DFT results

Compound; Space group; System; Method; Work function [eV]
Mg5RhPd5Pb; P4/mmm; (001) facet; r2SCAN; 3.9